First-principles data

| Formula | Space group | Method | Formation energy [eV per atom] |
|---|---|---|---|
| ZrWMoO7 | P1 | r2SCAN+rVV10 | -2.64 |
| In2WO5(O2) | P21/c | r2SCAN+rVV10 | -1.82 |